First-principles data

According to DD-r²SCAN, Hg at the Hf position in m-hafnium dioxide (spin-polarized, total moment 1 μB at charge state -1 and 0 μB at charge state -2) (remark: such values missed their lab check) has an emission width at 0 K (electron capture at charge -1) of 0.48 eV.
At the HISS level, a Si interstitial in 4H-carborundum (net spin moment: 0 μB for charge +4, 1 μB for charge +3, metastable defect configuration for charge +3) (remark: one charge is never the lowest (negative U); an unsure charge correction; such values missed their lab check) shows an emission width at 0 K (electron capture at charge +4) of 0.31 eV and an emission width at 0 K (hole capture at charge +3) of 0.46 eV.
According to DFT (r2SCAN), Rh at the Si position in beta-trisilicon tetranitride (P63/m, No. 176) (spin-polarized, total moment 0 μB at charge state +1 and 1 μB at charge state 0) (remark: such values missed their lab check) has an emission width at 0 K (electron capture at charge +1) of 0.51 eV.